Formula	System	Functional	Remark	Result
low-density amorphous InGaZnO₄ (5.24 g/cm³)	Zn atom (neighbours O at 1.97, 1.99 and 1.99 Å; nearest metal Ga at 2.89 Å; 1.75 Å from the defect) at an O vacancy with one H 2.5 Å away (charge 0; as H on metal; the missing O was bonded to 1 Ga and 2 Zn; the metals nearest to the vacant site are Ga at 1.7 Å, Zn at 1.8 Å, Zn at 2.2 Å, Ga at 3.5 Å and Zn at 3.6 Å)	LAK on r2SCAN geometries	a learned potential made the glass; this form is never the stable one in HSE06	local s spin magnetization inside the PAW sphere 0.064 electrons; p contribution to the atom's net spin in its projector augmented-wave (PAW) sphere 0.053 electrons; d-projected spin population within the atomic PAW sphere 0.002 electrons
In-Ga-Zn oxide (amorphous, 1:1:2 metal atomic ratio)	O atom (neighbours Ga at 1.88 Å (which has 3 O), Ga at 1.88 Å (4 O), In at 2.17 Å (4 O); 5.83 Å from the defect) at an O vacancy (charge +1; the missing O was bonded to 2 Ga and 1 Zn; nearest metals Ga at 1.9 Å, Zn at 2.3 Å, Ga at 2.4 Å, Zn at 3.1 Å and Ga at 3.5 Å)	r²SCAN	a learned potential made the glass; this form is never the stable one in HSE06	local s spin magnetization inside the PAW sphere 0.011 electrons; p contribution to the atom's net spin in its projector augmented-wave (PAW) sphere 0.047 electrons